Simulation summary

Crystal	Symmetry	Case	Functional	Remark	Result
Al in place of one Ru atom 2.1 Å below the Ru(0001) surface	-	-	rev-vdW-DF2	this method missed its lab check on pure metals	substitutional formation energy E_form (Al supplied by solid aluminum, Ru removed to solid ruthenium) -0.79 eV; segregation energy E_seg with respect to the same type of site at a depth of 4.2 Å (negative if this site is favoured) -0.22 eV
surface-bound Ni(CH2CCH2) on silicon-terminated NiSi2(111)	-	-	rev-vdW-DF2	this method missed its lab check	formation energy, ΔE_form, using solid Ni, CH4 gas and H2 gas as references 2.72 eV
SiH3Br on the (110) surface of tungsten	-	-	r2SCAN+rVV10//rev-vdW-DF2	the same calculation in rev-vdW-DF2 missed its lab check; some starts fell apart, so it may be short-lived	E_ad (negative = bound) -3.25 eV; E_f [SiH4(g)/HBr(g)/H2(g) reference] -4.02 eV
AlN	-	Mg atom occupying an Al lattice site (MgAl), charge -1, no free-carrier scattering, 1e20 defects/cm³	HSE06 (partly with r2SCAN force constants) + T-matrix and Boltzmann transport	the same calculation in r2SCAN missed its lab check on dopants that give free carriers; the defect's scattering is probably a little low	⟨τ_ph-def⁻¹⟩ at 2 THz (IFC perturbation only) 0.079 ns⁻¹; ⟨τ_ph-def⁻¹⟩ at 3 THz (IFC perturbation only) 0.42 ns⁻¹; ⟨τ_ph-def⁻¹⟩ at 4 THz (IFC perturbation only) 1.5 ns⁻¹; ⟨τ_ph-def⁻¹⟩ at 6 THz (IFC perturbation only) 20 ns⁻¹; ⟨τ_ph-def⁻¹⟩ at 8 THz (IFC perturbation only) 47 ns⁻¹; ⟨τ_ph-def⁻¹⟩ at 12 THz (IFC perturbation only) 34 ns⁻¹
gaseous CoCl2	-	name: cobalt dichloride	ωB97M-V//ωB97X-D3(BJ)	-	cation energy change on optimisation from the neutral molecule's geometry -0.10 eV; energy change on structural relaxation of the anion after vertical electron attachment -0.06 eV
YNb6Sn6	P6/mmm	r2SCAN structure	DFT-HSE06	-	areal ballistic conductance for transport normal to the (0001) plane 0.137 ×10¹⁵ S/m²; areal ballistic conductance for transport normal to the (10-10) plane 0.157 ×10¹⁵ S/m²; areal ballistic conductance for transport normal to the (11-20) plane 0.160 ×10¹⁵ S/m²; areal ballistic conductance for transport normal to the (10-11) plane 0.155 ×10¹⁵ S/m²
gas-phase dissociative electron attachment e⁻ + Ga(allyl)Me → Ga(allyl) + CH3⁻	-	-	PBE0-D3(BJ)//ωB97X-D3(BJ)	not checked against measurements	thermochemical threshold at 0 K 1.26 eV
clean (110) facet of Mo	-	reaction Hf(MeCp)2Me(OMe) → Hf(MeCp)2(OMe)* + Me* (Hf(MeCp)2Me(OMe) = methoxo(methyl)bis(methylcyclopentadienyl)hafnium), 1.12 nm² cell	r2SCAN+rVV10	this method missed its lab check on barriers	transition-state level, with the zero of energy at the separated reactants -1.80 eV
chlorine-on-oxygen substitutional defect in InGaZnO4 (amorphous)	-	mean over sites	DFT-r2SCAN	a learned potential made the glass; not checked against measurements; some of its traps are shallow in r2SCAN, and may ionise in a larger cell	E_c − ε(1+/1-) -0.83 eV
amorphous GaZnO_x (Ga/Zn = 2/1)	-	O atom (bonded to 2 Ga and 1 Zn; 3.90 Å from the defect) at interstitial H (charge -1; as a hydroxyl; nearest metals Zn at 2.4 Å, Zn at 2.5 Å, Zn at 2.6 Å, Zn at 2.8 Å and Ga at 2.8 Å)	HSE06 on r2SCAN geometries	such values missed their lab check; a learned potential made the glass; metals trap two of the electrons, and in HSE06 such forms are almost never as stable as charge +1; includes a lasting rearrangement of the glass	¹⁷O C_Q 5.21 MHz
atomic Cl adsorbed on bare β-Si3N4(0001)	-	coverage 0.67 per nm²	HSE06-D3//r2SCAN+rVV10	not checked against measurements; the surface is metastable, as it has a lower form	energy of adsorption, negative when adsorption is favorable -3.15 eV; adsorption energy relative to ½ Cl2 -1.84 eV
thermal Ir ALD (Ir(C2H4)2(acac) + HCOOH) on Ir(111)	-	doses: 10 Pa for 2 s then 100 Pa for 10 s, with 5 s purges, acac: acetylacetonate	a mean-field microkinetic model on optB88-vdW//rev-vdW-DF2 (worse than guessing on published processes)	this model missed its lab check; the model has no sink for the precursor's carbon, so any that stays limits growth; self-limited growth, with solid C favoured	net GPC (Ir, 300 °C) 3.3 atoms/nm²